Computed values

compound; space group; method; remark; result
Mo2Co3Al; Cmmm; MACE-MPA-0 (machine-learned potential); -; "G_Hill 73.61 GPa; E_Hill 199.3 GPa; ν_VRH 0.354; vL (polycrystal) 6.127 km s⁻¹; transverse wave speed cT in a polycrystalline solid 2.913 km s⁻¹; Debye temperature (elastic) 419.0 K"
BeHgZn2Te4; R3m; DFT-PBEsol; -; "harmonic average of the effective mass of holes over crystal directions 0.178 mₑ; G_Hill 22.12 GPa; E_Hill 57.73 GPa; C11 79.83 GPa; C12 32.29 GPa"
Y2SbTe; Fd-3m; DFT (r2SCAN); doubtful: it includes the strain energy of another functional's geometry; formation energy -1.51 eV/atom
TiBiO3; R-3c; DFT (r2SCAN); -; formation energy -2.21 eV/atom
Ga4Al3N3As4; Imm2; DFT (r2SCAN); -; volume 17.0 Å^3/atom
Pb4SiC5; R3m; r2SCAN+rVV10; -; formation energy 1.61 eV/atom
TaNb4; I4/m; LAK; -; average DOS within approximately ±0.2 eV of the Fermi level 1.364 states/eV per atom
Sc2AsSbO8; Cmmm; DFT (r2SCAN); -; bulk modulus K 201 GPa
Cu2TiS3; Cc; PET-OMAD-S (machine-learned potential); without LO-TO splitting; highest phonon wavenumber at q = 0 (without LO–TO splitting) 422 cm^-1
BaGe3O4; P-62c; DFT (r2SCAN); -; computed minimum direct band gap 2.521 eV
KHBr2; I4/mcm; hybrid DFT (HSE06); -; formation energy -1.13 eV/atom
ZrRuCoGa; P4/nmm; DFT (r2SCAN); -; net magnetic moment μ 0.05 Bohr magnetons per atom
BiTlF6; R-3; DFT (LDA); doubtful: it includes the strain energy of another functional's geometry; formation energy -2.23 eV/atom
Rb3NbSe3Te; Cc; DFT-PBEsol; -; computed energy gap 1.63 eV
Fe3NiS6; R-3; DFT (r2SCAN); doubtful; formation energy -0.40 eV/atom
ZrPtSnSe6; P3m1; DFT (LDA); doubtful: it includes the strain energy of another functional's geometry; formation energy -0.68 eV/atom